[LAK on r²SCAN geometries] amorphous In-Zn oxide (In:Zn = 1:5), Zn atom (bonded to 4 O; 3.53 Å from the defect) at an O vacancy holding two H (charge 0; as two H on metals; the missing O was bonded to 2 In and 2 Zn; nearest metals Zn at 1.9 Å, In at 2.2 Å, In at 2.5 Å, Zn at 2.7 Å and Zn at 3.6 Å) (remark: such values missed their lab check; a learned potential made the glass): ⁶⁷Zn quadrupole coupling C_Q (eQV_zz/h) = 12.5 MHz